TaWSe4 (Pmma)
functional: rVV10
remark: without LO-TO splitting
top zone-centre optical mode: 268 cm⁻¹

BaMgAsH (P4/nmm)
functional: BEEF-vdW
compression modulus: 35 GPa

IrBaSbO6 (P312, trigonal), neutral O vacancy (V_O), 27-atom simulation cell
functional: BLYP
net μ_spin per cell: 4 Bohr magnetons
maximum local spin moment: 0.944 Bohr magnetons

MgHg2S3 (magnesium mercury sulfide) (Imm2, orthorhombic)
functional: PBEsol
V/N: 24.4 Å³/atom

Hf3TiSe8 (hafnium titanium selenide), neutral Se vacancy (V_Se) (site 2 of 4) in a sheet, 36-atom simulation cell
functional: r2SCAN
electron work function: 4.96 eV

Fe3Si (Fm-3m), Pb substituting for Fe (next to 4 Fe and 4 Si), 1 in 24
functional: LDA
remark: doubtful: it includes the strain energy of another functional's geometry
ΔE_sub: 5.73 eV

AlBiS2 (aluminum bismuth sulfide) (R-3m, rhombohedral), (11-20) slab, t_film = 5.2 Å
functional: mBEEF
computed VBM–CBM gap: 0.00 eV

Au2GeSb (R-3m, rhombohedral)
functional: r2SCAN+SOC
computed VBM–CBM gap: 0.00 eV

SnIn2SiO6 (P31m, trigonal)
functional: r2SCAN
directional harmonic mean hole mass ⟨1/mh*⟩⁻¹: 0.988 mₑ
median ħω of optical transitions: 8.086 eV
InSiO3–InSnO3 mixing energy (P-31m endmembers as reference): -16.79 meV/atom

orthorhombic perovskite GaLaO3, Eu substituting for La (Eu_La), sublattice concentration 1/8
functional: r2SCAN
net μ_spin per cell: 6 Bohr magnetons
maximum local spin moment: 5.908 Bohr magnetons

InBSb2 (P3m1, trigonal)
functional: r2SCAN+rVV10
computed VBM–CBM gap: 0.00 eV

Li4Cl3Br (Pm-3m, cubic), neutral Cl on the Br site (Cl_Br), 32-atom cell, μi = μi(pure element)
functional: PBEsol+D3
formation enthalpy: -0.51 eV

NaLiN6 (sodium lithium nitride) (P2/m, monoclinic)
functional: LDA
computed VBM–CBM gap: 3.76 eV

Cu2CrS4 (copper chromium sulfide) (I-42m, tetragonal), 2D form, 1 layer thick
functional: rVV10
cleavage energy Ecl: 0.41 J/m^2

BaTaSe3 (P63/mmc), (10-10) surface, 6.1 Å film
functional: GAM
electron work function: 2.93 eV

V2GeO6 (C2/m), (100) surface, 20.6 Å film
functional: r2SCAN
DOS within ~0.2 eV of EF: 0.277 states/eV per atom
spin polarization P close to the Fermi level: 100 %
maximum local spin moment: 1.040 Bohr magnetons